Computed values

We ran r2SCAN on Ge (Fd-3m) (under a constant hydrostatic tension of 2 GPa, in shear on (111) along [11-2], other stresses relaxed, stress and strain counted from the hydrostatic state) (remark: not checked against measurements) and found that its ideal shear strength τ_max (first peak of true stress vs. strain) is 6.35 GPa and its shear strain (engineering) at peak stress is 31.5 %.
We ran r2SCAN on iridium (Fm-3m) (sheared along [1-10] on (110), cell otherwise free to relax) (remark: this method missed its lab check; in r2SCAN an instability sets in before the peak) and found that its ideal shear strength τ_max (first peak of true stress vs. strain) is 33.2 GPa and its theoretical shear strength normalised by the shear modulus is 0.173.
When an ordered alloy formed by replacing 1 out of every 8 Al atoms with Si in aluminum nitride (P63mc) (hexagonal wurtzite, P3m1-symmetric Al7SiN8 cell with no net charge, shear deformation in the (10-10)[-12-10] system, otherwise stress-free) is calculated with RPBE (remark: not checked against measurements; earlier instabilities weren't tested), the ideal shear strength τ_max (first peak of true stress vs. strain) is 16.7 GPa, the shear strain (engineering) at peak stress is 24.5 % and the solute-induced relative change in the ideal shear strength (ISS) of the host is -6.9 %.
When an ordered alloy formed by replacing 1 out of every 8 Ga atoms with Al in gallium nitride (P63mc) (hexagonal wurtzite, P3m1-symmetric Ga7AlN8 cell with no net charge, shear deformation in the (10-10)[-12-10] system, otherwise stress-free) is calculated with r2SCAN (remark: not checked against measurements; earlier instabilities weren't tested), the ideal shear strength τ_max (first peak of true stress vs. strain) is 20.8 GPa, the shear strain (engineering) at peak stress is 28 % and the solute-induced relative change in the ideal shear strength (ISS) of the host is 0.3 %.